First-principles data

Cu3Pt3S8 (R-3m), (0001) surface
functional: r2SCAN
γ_surf: 0.31 J/m2

cubic In3GaP4 (P-43m), (100) facet
functional: r2SCAN
γ_surf: 1.03 J/m2

tetragonal Gd2Pd2In (P4/mbm), (201) facet
functional: r2SCAN
γ_surf: 1.08 J/m2

tetragonal ZrCuSiP (P4/nmm), (001) facet
functional: r2SCAN
γ_surf: 1.67 J/m2

CdIn2SnO6 (R3), (10-17) surface
functional: r2SCAN
remark: may be polar
γ_surf: 1.25 J/m2

orthorhombic BaLu2O4 (Cmcm), (131) facet
functional: r2SCAN
γ_surf: 0.98 J/m2

orthorhombic BaCuScTe3 (Cmcm), (001) facet
functional: r2SCAN
γ_surf: 0.43 J/m2

tetragonal RbTi2OSe2 (P4/mmm), (001) facet
functional: r2SCAN
γ_surf: 0.30 J/m2